DFT results

Within DFT (r2SCAN), a (1 1 0) slab of Y<sub>2</sub>ScZn [No. 99] (7.3-Å-thick slab) is found to have a density of states within about 0.2 eV of the Fermi energy of 1.633 states/eV per atom.
A neutral Se vacancy (site 1 of 6) in Mg3Cd5Se8 [Pm] (32-atom cell, from the pure elements) was studied in WC (remark: doubtful: it includes the strain energy of another functional's geometry), where its ΔE<sub>f</sub> equals 2.91 eV.
Within r²SCAN+rVV10, a (1 0 0) slab of NaNiO<sub>2</sub> [No. 59] (11.2-Å-thick slab) (remark: doubtful: the cells may be in different spin or electronic states, so their differences needn't come from the stated change) is found to have a surface energy of 2.00 J m⁻².
Within DFT (r2SCAN), a (1 0 0) slab of La<sub>2</sub>SnO [No. 129] (9.4-Å-thick slab) is found to have a density of states within about 0.2 eV of the Fermi energy of 0.360 states/eV per atom.
The (100) surface of Ta2Nb [I4/mmm] (8.2 Å film) was studied in r²SCAN+SOC, where its density of states within about 0.2 eV of the Fermi energy equals 0.854 states/eV per atom.
Ca<sub>3</sub>Zn<sub>2</sub>As<sub>4</sub> [No. 12] was studied in DFT (r2SCAN), where its shortest interatomic distance equals 2.478 Å.
Within DFT (PBEsol), the (010) surface of Tm2Ni2Al [Immm] (5.3 Å film) is found to have a ⟨d<sub>NN</sub>⟩ of 2.469 Å, a slab thickness d between the centres of the outermost atoms of 4.436 Å and a shortest interatomic distance of 2.223 Å.
A (1 0 0) slab of Co<sub>2</sub>NiCu [No. 119] (5.3-Å-thick slab) was studied in hybrid DFT (HSE06), where its net spin moment equals 1.21 μB per atom.
Within hybrid DFT (HSE06), N substituting for O (site 1 of 3) in Rb2NaMnO4 [P21/m] (1 in 16) is found to have a unit-cell edge length a of 6.015 Å, a lattice constant b of 6.016 Å, a length of lattice vector c of 7.867 Å, a mean dopant–nearest-neighbour distance of 1.569 Å and a volumetric strain based on volume per atom of 0.452 %.
Within DFT (r2SCAN), HgAl2SnO6 [R-3] is found to have a volume of 12.6 Å³ per atom.
Within MACE-MPA-0 (machine-learned potential), SrMgPd<sub>4</sub>Sn<sub>2</sub> [No. 166] is found to have a min. optical phonon freq. at Γ (imag. as negative) of 51.21 1/cm.
Ir at the Zn position (Ir<sub>Zn</sub>) (site 4 of 4) in 8H-ZnS (1 out of 24) was studied in vdW-DF2, where its total spin magnetic moment of the cell equals 2.999 μ_B and its largest atomic spin magnetic moment equals 1.652 μ_B.